Simulation summary

Formula  Space group  Case  Method  Remark  Result
La interstitial in a-Si₂N₂O  -  net charge +3, Fermi energy at midgap, cell average over ground-state sites  PBEsol on r2SCAN geometries  not checked against measurements; a learned potential made the glass; the guest binds to a flaw of the glass in some cells  solution energy with respect to elemental bulk La -0.40 eV; E_sol (ref. free La atom) -5.14 eV
titanium tantalum nitride (TiTaN₂)  I4₁/amd  Ta-site Cu (CuTa), atomically ordered alloy  RPBE on r2SCAN geometries  not checked against measurements  dissolution energy of Cu with elemental bulk Cu and Ta as reference states 2.28 eV
TiN  Fm-3m  interstitial Cl, most stable site, Cl taken from HCl with release of H2  PBEsol on rescaled r2SCAN geometries  not checked against measurements; the small cell strains the interstitial, raising its energy  solution energy without ZPE correction 9.13 eV; energy of solution corrected for zero-point vibrations using r2SCAN frequencies 9.14 eV
an extra Al atom in amorphous SiO2 of low density  -  charge +1, Fermi level at mid-gap, mean over cells' lowest sites  DD-PBE0 on r2SCAN geometries  not checked against measurements; the glass is a bond-switching model  E_sol (ref. free Al atom) -2.95 eV
RuAl (ruthenium aluminide)  Pm3̄m  Al-site Cu (CuAl), rich limits from the elemental reference phases or the onset of spontaneous vacancy formation, neglecting secondary compound phases  optB86b-vdW on r2SCAN geometries  not checked against measurements  defect formation energy of dissolved Cu, Ru-rich chemical potentials, bulk Cu reference 0.98 eV; defect formation energy of dissolved Cu, Al-rich chemical potentials, bulk Cu reference 2.24 eV
RuO2  P42/mnm  H trapped at a vacancy of Ru, H next to 1 O, including the vacancy's formation, H taken from H2 gas, removed Ru referred to the pure element  PBEsol on rescaled r2SCAN geometries  not checked against measurements; run without spin, though r2SCAN would give the crystal moments  solution energy without ZPE correction 1.63 eV
Ag interstitial in a-WN  -  geometry-optimized from the largest cavities, site average  PBEsol on r2SCAN geometries  not checked against measurements; a learned potential made the glass; the glass settled further at some sites  solution energy with respect to elemental bulk Ag 1.57 eV
MoSi2  I4/mmm  interstitial Ag  PBEsol on r2SCAN geometries  not checked against measurements; may not be converged with the cell's size  Ag defect formation energy (reference: elemental bulk Ag) 6.39 eV